tetragonal HfO2 by AM05 (remark: doubtful: the result may have an error that comes from the set-up or the analysis) → CBM effective mass 0.82 m_e